First-principles data

ordered Ge₀.₂₅Si₀.₇₅ (P4̄m2, No. 115), (001) plane strained biaxially by +1.5% by DFT-r2SCAN => lattice parameter a 3.942 angstrom, c-axis length 5.426 angstrom, mass per unit volume 3.090 g cm⁻³, mean nearest-neighbour distance 2.385 angstrom, shortest bond length from Si to its first coordination sphere 2.377 angstrom, distance from silicon to the furthest atom in its first coordination sphere 2.409 angstrom
BaO₂Zn (R3̄m, No. 166), external pressure of 1 GPa by DFT-PBEsol => lattice parameter a 4.036 angstrom, c-axis length 18.12 angstrom, mass per unit volume 4.574 g cm⁻³, mean nearest-neighbour distance 1.973 angstrom, shortest bond length from O to its first coordination sphere 1.746 angstrom, distance from oxygen to the furthest atom in its first coordination sphere 1.746 angstrom
Nb₂TiV (F4̄3m, No. 216) by DFT-r2SCAN => lattice parameter a 6.427 angstrom, mass per unit volume 7.120 g cm⁻³, mean nearest-neighbour distance 2.783 angstrom
NbSi₂Ti₂ (P4/mbm, No. 127) by DFT-r2SCAN => lattice parameter a 6.701 angstrom, c-axis length 3.416 angstrom, mass per unit volume 5.300 g cm⁻³, mean nearest-neighbour distance 2.506 angstrom, shortest bond length from Nb to its first coordination sphere 2.646 angstrom, distance from niobium to the furthest atom in its first coordination sphere 2.646 angstrom